Computed values

r2SCAN gives monoclinic WMn3B4 (Cm, No. 8) a largest local moment of 2.52 Bohr magnetons, a magnetization of 1.15 T, an abs(P(E_F)) of 20 % and an energy of the lowest non-ferromagnetic order relative to the ferromagnetic state of 65 meV per magnetic atom.